Calculated properties

compound & space group & functional & remark & electron-phonon resistivity at 673 K along [100] [μΩ cm] & phonon-limited electrical resistivity along c at 673 K [μΩ cm] & direction-averaged phonon-limited resistivity at 673 K [μΩ cm] \\
\hline
Nb3Be2 & P4/mbm & PBEsol + Boltzmann transport & the same calculation in r2SCAN missed its lab check; the mean free path is too short for Boltzmann transport to be reliable & 113 & 64.4 & 90.1 \\
Al5Mo & R-3c & r2SCAN+SOC + Boltzmann transport & the same calculation in r2SCAN missed its lab check & 47.6 & 47.3 & 47.5 \\